DFT results

[r2SCAN+rVV10] InSnI₃ (space group #161): V/N = 43.7 Å3/atom
[GGA-PBEsol] Cu₅CdSn₂Te₄Se₄ (space group #111): V/N = 25.4 Å3/atom
[r²SCAN] Sr₂₀La₇O₂₆ (space group #225): V/N = 17.6 Å3/atom
[r²SCAN] Na3AlAs2 (space group Ibam): V/N = 24.1 Å3/atom
[r²SCAN] Ni₂Be₃Si (space group #160): V/N = 9.1 Å3/atom
[r2SCAN+rVV10] Tl₂ReTcSe₄ (space group #148): V/N = 25.1 Å3/atom
[r²SCAN] Ta₂MoCN₂ (space group #38): V/N = 10.7 Å3/atom
[r2SCANh] CaO2 (space group I4/mmm): V/N = 11.9 Å3/atom